W4Ni5P3 (space group #38)
functional: a learned potential, on a structure that the potential relaxed and DFT didn't
MLIP-relaxed volume (no DFT relaxation): 12.02 Å^3/atom
MLIP formation energy (MLIP-relaxed structure, no DFT relaxation): -0.194 eV per atom
machine-learned force field energy above the hull of competing phases (MLFF-optimised geometry, not optimised by DFT): 176 meV per atom

Re6ZnAl2 (space group Fmmm)
functional: a learned potential, on a structure that the potential relaxed and DFT didn't
MLIP-relaxed volume (no DFT relaxation): 14.19 Å^3/atom
MLIP formation energy (MLIP-relaxed structure, no DFT relaxation): -0.131 eV per atom
machine-learned force field energy above the hull of competing phases (MLFF-optimised geometry, not optimised by DFT): 46 meV per atom

Sc2PtBe3 (space group #194)
functional: a learned potential, on a structure that the potential relaxed and DFT didn't
MLIP-relaxed volume (no DFT relaxation): 13.67 Å^3/atom
MLIP formation energy (MLIP-relaxed structure, no DFT relaxation): -0.541 eV per atom
machine-learned force field energy above the hull of competing phases (MLFF-optimised geometry, not optimised by DFT): 45 meV per atom